Formula  Symmetry  Functional  Formation energy [eV atom⁻¹]
Ag16Hg8AuGe7S32  P1, no. 1  r2SCAN meta-GGA  -0.25